Sc2Se3 [No. 164], two-dimensional (2D) nanosheet, 3 layers
functional: HSE06+D3
ionization energy: 6.95 eV

AuBiAs [No. 198]
functional: GGA-PBEsol
formation energy: -0.02 eV per atom

BaSr2Hf3O9 [No. 123]
functional: B3LYP
theoretical widest gap near the Fermi level: 5.539 eV
theoretical gap between filled and empty levels: 5.539 eV

Si5C [No. 187], O incorporated on the C sublattice (OC), 25% O
functional: DFT-LDA
density of states within about 0.4 eV of the Fermi level: 0.139 states/eV per atom

IrRh2In3, slab cut parallel to the (010) plane, about 13 Å thick ({110} on the underlying cubic axes)
functional: GGA-PBEsol
lattice constant a: 4.387 Å
lattice constant b: 6.792 Å
mean distance to the nearest neighbour: 2.730 Å
height between the outermost atoms: 11.40 Å

(100) GdScGe surface [No. 139], 4.2 Å film
functional: r²SCAN
largest spin moment on one atom: 7.004 μB

GeO, F incorporated on the O sublattice (FO) in a sheet, 1 in 16
functional: r²SCAN
remark: doubtful
work function: 4.47 eV

Rh2Pd3, slab cut parallel to the (0001) plane, about 11 Å thick ({111} on the underlying cubic axes), with Cu for the outermost Rh
functional: DFT-LDA
work function: 5.05 eV